Computed values

At the r²SCAN level, self-diffusion of Au along the fcc Au Σ9[1-10](114) STGB (remark: this method missed its lab check; may depend on the cell's width) shows an Au self-interstitial migration energy along [22-1] of 0.35 eV.